Computed values

| crystal | system | theory | remark | Hf Bader charge (ground state) [e] | final-state partial charge on Hf from Bader analysis, including the charge of the core hole [e] |
|---|---|---|---|---|---|
| F-terminated monoclinic HfO2(001) (7.6 bridging F/nm²) | surface Hf atom (bonded to 4 O and 2 F, and to Cl of the adsorbate; 1.1 Å below the adsorbate-free surface's top heavy atom) beside intact adsorbed HfCl4, coverage 0.95 per nm² | r2SCAN on r2SCAN+rVV10 geometries | one of several forms of this termination; the surface is metastable, as it has a lower form | 2.65 | 2.79 |